Gd₆MoO₁₂ (R-3, No. 148) | r²SCAN | field gradient Vzz (Gd) -25.5 ×10²¹ V/m² | field gradient's asymmetry (Gd) 0.40 | quadrupole coupling size (Gd) 785 MHz | highest NQR line (Gd) 403 MHz | field gradient Vzz (Mo) 6.09 ×10²¹ V/m² | field gradient's asymmetry (Mo) 0.00
Rb₂AuF₅ (P4/mmm, No. 123) | r2SCAN shifted to the HSE06 gap | calculated onset above band gap 3.05 eV | onset of direct absorption at 10 per μm 6.43 eV | direct absorption at 589 nm 0.00 per μm | efficiency of an ideal solar cell 0.5 μm thick by direct absorption 0.3 %
C₁₁H₁₆O₆ (P2₁, No. 4) | r2SCAN+rVV10 | mean Bader basin volume (C) 8.2 Å³ | mean Bader basin volume (H) 6.0 Å³ | mean Bader basin volume (O) 15.5 Å³
PtAu₂ (P-3m1, No. 164) | r²SCAN | states at the Fermi level 0.41 per eV per atom
Ag₄BrClF₂ (Pmmn, No. 59) | r²SCAN | hole mass (along a) 0.58 m_e | hole mass (along c) 4.0 m_e | hole mass (along b) 11 m_e
Ba₂Au₃In₄Sb (P-4m2, No. 115) | r²SCAN | states at the Fermi level 0.39 per eV per atom
C₁₂H₃₈B₄N₂O₆ (P-1, No. 2) | r2SCAN+rVV10 | volume 8 Å³/atom
ScHf₂TiN₄ (P2/m, No. 10) | r²SCAN | magnetic moment 0.0 μB/atom
LaMg₂MnH₈ (P-3m1, No. 164) | r²SCAN | distance to the next valence band 0.05 eV
C13H12BrF3O2 (P21) | HSE | calculated band gap 4.1 eV
SrNi₄Ga₈ (I4/mmm, No. 139) | r²SCAN | unscreened plasma energy of free electrons 4.17 eV | least unscreened plasma energy over polarisations 3.44 eV | lowest plasmon 14.80 eV | plasmonic quality −ε1/ε2 at 633 nm 0.03 | sunlight absorbed by an opaque piece 40 % | daylight through a 10 nm film 24 %
AcAsS₃ (Pna2₁, No. 33) | r2SCAN+rVV10 | mean Bader basin volume (Ac) 24.4 Å³ | mean Bader basin volume (As) 16.4 Å³ | mean Bader basin volume (S) 27.5 Å³